| compound | space group | system | theory | remark | result |
|---|---|---|---|---|---|
| amorphous In-Ga-O with In:Ga = 1:1 | - | O atom (bonded to 3 Ga; 3.68 Å from the defect) at an O vacancy (charge +2; the missing O was bonded to 3 Ga; nearest metals Ga at 2.0 Å, Ga at 2.2 Å, Ga at 2.3 Å, Ga at 3.2 Å and In at 3.5 Å) | HSE06 on r²SCAN geometries | such values missed their lab check; a learned potential made the glass | ¹⁷O QCC (C_Q) 5.25 MHz |
| cubic Y2O3 | Ia-3 | Co on Y's site, on the Y site with 6 O neighbours at a mean 2.28 Å, net spin 5 μB at charge +3 and 6 μB at charge +2 | HSE | the same atoms are lower as another defect; may be a broken-symmetry spin state; the spin is unsure | configuration-coordinate difference ΔQ between the q = +3 and q = +2 equilibrium geometries 2.84 amu^½ Å; largest single-atom relaxation between charge states +3 and +2 0.23 Å |
| 4H-SiC(0001) surface with each topmost Si atom terminated by one H | - | band of the antisymmetric C-H stretch of CH3 bonded to N (the 2nd highest in wavenumber of 3 such; 3 modes per cell) at the reacting site after the step Si-H* + Hf(NMe2)4 → Si-Hf(NMe2)3* + HNMe2, 1.0 nm² cell | r²SCAN+rVV10 | the product may have lower forms | average interatomic distance in the bonds that stretch 1.094 Å; Cartesian interatomic force constant along the bond 29.2 eV/Å² |
| β-Si₃N₄(0001) with NH₂ and NH coverages of 6.0 and 6.0 nm⁻² | - | etch step (*N)SiF3 + HCl(g) + NH3(g) → *NH + NH3(g) + SiClF3(g) (HCl breaking the last Si-N back bond, with NH3 as the proton's relay; once the site has reacted with 2 HF), 1.50 nm² cell | r²SCAN+rVV10 | - | ZPE correction to the transition-state energy relative to the separated reactants 0.22 eV; ΔZPE of reaction (isolated reactants to isolated products) 0.12 eV |
| a CuInP2S6-type monolayer of AgInP2Se6 | - | relaxed from a polar start, dipole pointing down | r²SCAN+rVV10 | not checked against measurements; it has no polar well | distance from 6-fold coordinated silver to the nearest selenium atom 2.86 Å; longest Ag-Se distance for 6-coordinate Ag 2.87 Å; In–Se interatomic distance around In with 6 nearest neighbours 2.77 Å |
| orthorhombic titanium disilicide (TiSi₂) | Cmcm | C49 structure, axes a < c < b, in shear on (001) along [100], other stresses relaxed | r²SCAN | - | lowest phonon frequency on a small supercell's q-grid at shear strain γ = 10.5% (zone-center acoustic modes omitted, negative for an unstable mode) 4.23 THz; lowest phonon frequency on a small supercell's q-grid at shear strain γ = 14% (zone-center acoustic modes omitted, negative for an unstable mode) 3.55 THz |
| the gas-phase protolysis WO2Cl2 + HBr → WO2BrCl + HCl | - | - | r²SCAN-D4//ωB97X-D3(BJ) | the same calculation in ωB97M-V missed its lab check on activation energies | H(TS) − H(separated reactants) at 298 K on the singlet (S = 0) surface 37.2 kJ mol⁻¹ |
| Ge vacancy near the SiO₂ interface with fully relaxed (001)-oriented Si₀.₂₅Ge₀.₇₅ | - | 3.3 Å into the Si0.25Ge0.75 from interface 2, at a site bonded to 3 Ge + 1 Si | HSE | one site in one model; one charge is only metastable; a nearby site is lower; a lower state of another sort isn't counted; this method missed its lab check | vertical CTL from q = -2 to q = -3 with respect to the Si₀.₂₅Ge₀.₇₅ VBM 1.17 eV; reorganization energy in the final charge state, q = -2 → -3 0.03 eV; vertical CTL from q = -3 to q = -2 with respect to the Si₀.₂₅Ge₀.₇₅ VBM 1.00 eV; reorganization energy in the final charge state, q = -3 → -2 0.14 eV; configuration-coordinate difference ΔQ between the -2 and -3 charge states 5.4 amu^½ Å |
| monoclinic P21/c Hf₀.₂₅Zr₀.₇₅O₂ with 6.25% cation-site Al doping and 1.56% of O sites vacant for charge compensation | - | stress-free, one quasi-random Zr23Hf7Al2O63 cell | r²SCAN+rVV10 | - | beta angle of the monoclinic unit cell 99.3 degrees; crystal volume per cation-sublattice site 34.63 Å^3 |
| alpha-aluminium oxide | - | substitutional Sc impurity at the Al site (ScAl), in its lowest form at each charge | HSE | not checked against measurements | (+1/0) defect level above the top of the valence band 0.17 eV; pressure derivative of the (+1/0) level position above the valence-band maximum -11 meV/GPa; pressure coefficient of the depth of the (+1/0) charge transition level below the conduction band edge 62 meV/GPa |
| gas-phase protolysis MoH2(EtCp)2 + CH3OH → MoH2(CH3O)(EtCp) + EtCpH | - | EtCpH: 1-ethylcyclopentadiene | PBE0-D3(BJ)//ωB97X-D3(BJ) | the same calculation in ωB97M-V missed its lab check on activation energies; the saddle lies below the separated products; part of the path wasn't followed, so the barrier may be higher | H(TS) − H(separated reactants) at 298 K on the singlet (S = 0) surface 146.7 kJ mol⁻¹ |
| I-covered Al(100) at a coverage of 3.1 I atoms/nm², starting from the clean surface | - | removal of one surface atom as AlI(g), 1.27 nm² cell | rev-vdW-DF2//r²SCAN+rVV10 | not checked against measurements; a rebuilt layer, which a real surface needn't reach; an upper bound | lowest removal energy found among the sites, with any ligands supplied by the surface 1.95 eV |
| single Ir adatom at an In-substituted A-type step of Ir(111), with every second edge atom replaced by In | - | - | RPBE | the same calculation in r2SCAN+rVV10 missed its lab check on barriers; the adatom is metastable, as it's lower once it enters or rearranges the surface; the added element's arrangement is assumed | exchange barrier for interlayer transport down the step, measured from the upper-edge site 0.182 eV; Ehrlich–Schwöbel barrier via atomic exchange (saddle-point energy at the step minus that on the terrace) -0.385 eV |
| pristine Cu(111) | - | S atom (bonded to C and S, and to Cu of the surface; one of 2 alike) of intact adsorbed Me2S2, coverage 1.14 per nm² | r²SCAN ΔSCF on r²SCAN+rVV10 geometries | not checked against measurements; at best metastable, as a reacted form is lower | core-level S 2p3/2 binding-energy shift (relative to S bonded to C and S in gaseous Me2S2, after adding the adsorbate-free surface's work function) -0.89 eV; initial-state part of the S 2p3/2 shift (relative to S bonded to C and S in gaseous Me2S2, after adding the adsorbate-free surface's work function) 2.40 eV; final-state (screening) part of the S 2p3/2 shift (relative to S bonded to C and S in gaseous Me2S2, after adding the adsorbate-free surface's work function) -3.29 eV |
| the aqueous cleavage of the Si-N bond of Si(NHSiH3)F2-NHSiH3 (a cluster model of silicon nitride) by water (helped by NH3) | - | 3 further explicit waters, etchant at 1 mol/L, associative path | ωB97M-V/SMD//B3LYP-D4 | this method missed its lab check; in ωB97M-V/SMD it lies below a neighboring minimum, so is no barrier from that side | relative Gibbs energy of the third transition state (hydrogen transfer, 25 °C, separated reactants = 0) 9.5 kJ mol⁻¹; free energy of the Si–N bond-breaking transition state TS4 relative to the isolated reactants at 25 °C 14.1 kJ mol⁻¹ |
| Pd_1 on monolayer WSe₂ | - | - | HSE06//r²SCAN+rVV10 | the same calculation in r2SCAN+rVV10 missed its lab check on barriers | activation energy for adatom hopping along the easiest direction 0.229 eV |
| reaction Si2Cl6* → 2 SiCl3* on Si-terminated IrSi(011) (axes b < a < c) precovered with 2.5 CH2CHCH2 per nm² | - | 1.57 nm² cell | optB88-vdW//rev-vdW-DF2 | the same calculation in rev-vdW-DF2 missed its lab check on clean surfaces' barriers; the barrier may be too high, as the path starts above the reactants' lowest state; the barrier may be too low, as DFT didn't follow the whole path | activation energy (Ea) relative to the adsorbed reactant state 2.33 eV; apparent activation barrier, referenced to the gas-phase reactant 1.61 eV |
| monoclinic ZrO2 | P21/c | W on Zr's site, charge -1, spin 3/2, about C1 symmetry, nucleus: O with 2 Zr at 2.04 to 2.13 Å and 1 W at 2.12 Å, 2.12 Å from the atom with the most spin | HSE | - | smallest-magnitude principal value of the ¹⁷O hyperfine tensor 0.70 MHz; ¹⁷O HFC principal value Aii (second largest in magnitude) 2.04 MHz; largest-magnitude principal value of the ¹⁷O hyperfine tensor 4.98 MHz; core-polarisation term of the isotropic ¹⁷O HFCC 0.59 MHz |
| Ni(CH₃)Cl adsorbate on NiAl(100), Al-terminated | - | - | rev-vdW-DF2 | - | nearest surface Al distance from adsorbate Ni 2.37 Å; nearest-neighbor distance from adsorbate Ni to surface Ni 2.73 Å; nearest surface Al distance from adsorbate C 2.10 Å; nearest surface Al distance from adsorbate Cl 2.28 Å; Ni-C bond length of the adsorbed species 2.18 Å; longest C-H bond length in the adsorbate 1.12 Å |
| amorphous Ga-Zn oxide (Ga:Zn = 1:5) | - | Zn atom (bonded to 4 O; 2.20 Å from the defect) at an O vacancy (charge +2; the missing O was bonded to 2 Ga and 1 Zn; nearest metals Ga at 1.9 Å, Zn at 2.2 Å, Zn at 3.3 Å, Zn at 3.5 Å and Zn at 3.5 Å) | r²SCAN | such values missed their lab check; a learned potential made the glass; includes a lasting rearrangement of the glass | ⁶⁷Zn quadrupole coupling constant (C_Q) 15.3 MHz; EFG asymmetry parameter η 0.55 |
| amorphous In-Ga-Zn oxide (In:Ga:Zn = 2:3:1) | - | Ga atom (bonded to 4 O; 3.95 Å from the defect) at an O vacancy holding one H (charge +1; as H on metal; the missing O was bonded to 2 Ga and 1 Zn; nearest metals Ga at 1.7 Å, Zn at 2.2 Å, Ga at 2.2 Å, Zn at 2.8 Å and Ga at 3.2 Å) | r²SCAN | such values missed their lab check; a learned potential made the glass; includes a lasting rearrangement of the glass | quadrupole interaction constant C_Q of the ⁷¹Ga nucleus 13.3 MHz; EFG asymmetry parameter η 0.53 |
| product-side complex in the gas-phase protolytic ligand exchange RuHCl(CO)₃ + H₂ → RuH₂(CO)₃ + HCl | - | singlet | ωB97M-V//ωB97X-D3(BJ) | not checked against measurements | enthalpy relative to the separated reactants at 298 K 28.8 kJ mol⁻¹ |
| O vacancy decorated with 2 H atoms in the interfacial region of orthorhombic HfO₂(100) on amorphous SiO₂ | - | 0.3 Å into the orthorhombic HfO2 from interface 1 | HSE | one site in one model; not checked against measurements | binding energy (positive if bound) relative to 2 separate atoms of interstitial H 6.4 Å into the amorphous SiO2 (Fermi level at the CBM of orthorhombic HfO2) -1.58 eV |
| bixbyite indium sesquioxide | - | defect pair of a substitutional W impurity at the In site and a substitutional Ga impurity at the In site (WIn–GaIn), charge +3, on the In site with 6 O at 2.13 to 2.23 Å, atom: W with 6 O at 1.85 to 2.11 Å, part of the defect | r²SCAN ΔSCF | such values missed their lab check, which had only other elements | W 4f XPS chemical shift vs. W on the In site (q = +3) -0.11 eV; W 4f BE shift due to initial-state effects, relative to the W-on-In defect at q = +3 -0.12 eV; final-state relaxation contribution to the W 4f BE shift (reference: W on the In sublattice at charge +3) 0.01 eV |